{"compound": "Zr3VTe8", "space_group": "R-3m", "system": "substitutional As on the Te site (As(Te)) (next to 1 V and 2 Zr), on 1 of 16 sublattice sites", "method": "rVV10", "electronic density of states near the Fermi level (within about 0.4 eV) [states/eV per atom]": 0.479, "electron spin polarization in an energy window around EF [%]": 32.04, "total spin magnetic moment of the cell [Bohr magnetons]": 1.952, "highest spin moment of any atom [Bohr magnetons]": 1.646}
{"compound": "Ba2Pd6SnSb", "space_group": "C2/m", "system": "neutral vacancy on the Ba sublattice (V(Ba)), 30-atom simulation cell", "method": "DFT-PBEsol", "electronic density of states near the Fermi level (within about 0.4 eV) [states/eV per atom]": 0.447}
{"compound": "Mg6YSc3Co4", "space_group": "Cm", "method": "DFT-PBEsol", "electronic density of states near the Fermi level (within about 0.4 eV) [states/eV per atom]": 0.803, "ΔH_mix relative to Mg3Y2Co2 (Cmmm) and Mg3Sc2Co2 (Cmmm) [meV per atom]": 9.991}
{"compound": "Hf2Zr5C3N4", "space_group": "Cm", "system": "neutral N vacancy (site 4 of 4), 42-atom cell", "method": "DFT-PBEsol", "electronic density of states near the Fermi level (within about 0.4 eV) [states/eV per atom]": 0.227}
{"compound": "Hf4TiC5", "space_group": "I4/m", "method": "DFT-PBEsol", "electronic density of states near the Fermi level (within about 0.4 eV) [states/eV per atom]": 0.144}
{"compound": "Li3CdTi4Al4Ga4", "space_group": "Fmm2", "method": "HISS", "electronic density of states near the Fermi level (within about 0.4 eV) [states/eV per atom]": 0.271, "ΔH_mix relative to CdTiAlGa (Pmm2) and LiTiAlGa (Pmm2) [meV per atom]": 15.22}
{"compound": "Ti5Si3N", "space_group": "P63/mcm", "method": "DFT-PBEsol", "electronic density of states near the Fermi level (within about 0.4 eV) [states/eV per atom]": 0.539}
{"compound": "Y3Lu3Ru4Ni2", "space_group": "I4/mmm", "method": "HISS", "electronic density of states near the Fermi level (within about 0.4 eV) [states/eV per atom]": 0.358, "ΔH_mix relative to Y3Ru2Ni (P4/mmm) and Lu3Ru2Ni (P4/mmm) [meV per atom]": 3.952}
{"compound": "AlB2-type CrB2", "system": "substitutional Lu on the Cr site (Lu(Cr)), on 1 of 8 sublattice sites", "method": "DFT-PBEsol", "remark": "doubtful", "electronic density of states near the Fermi level (within about 0.4 eV) [states/eV per atom]": 0.603, "electron spin polarization in an energy window around EF [%]": 31.73, "total spin magnetic moment of the cell [Bohr magnetons]": 5.748, "highest spin moment of any atom [Bohr magnetons]": 1.077}
{"compound": "MnRhSi", "space_group": "Pnma", "method": "DFT-HSE06", "electronic density of states near the Fermi level (within about 0.4 eV) [states/eV per atom]": 0.180, "electron spin polarization in an energy window around EF [%]": 0.13, "highest spin moment of any atom [Bohr magnetons]": 4.193}
{"compound": "AgCu2O4", "space_group": "C2/c", "system": "substitutional N on the O site (N(O)), on 1 of 16 sublattice sites", "method": "DFT-HSE06", "electronic density of states near the Fermi level (within about 0.4 eV) [states/eV per atom]": 0.193}
{"compound": "YZnGe", "space_group": "P63/mmc", "system": "substitutional Ga on the Zn site (Ga(Zn)), on 1 of 12 sublattice sites", "method": "DFT-HSE06", "electronic density of states near the Fermi level (within about 0.4 eV) [states/eV per atom]": 0.206}